{"formula": "Na4Ag2SbAs", "sg": "Amm2", "xc": "PBE", "average bond length from As to its 2 closest atoms [Å]": 2.564}
{"formula": "Cu4BiAsP2S4", "sg": "Pm", "xc": "PBEsol", "average bond length from As to its 2 closest atoms [Å]": 2.328, "average bond length from P to its 2 closest atoms [Å]": 2.200}
{"formula": "orthorhombic AsCs2PSi", "sg": "No. 46", "xc": "PBEsol", "average bond length from As to its 2 closest atoms [Å]": 2.392}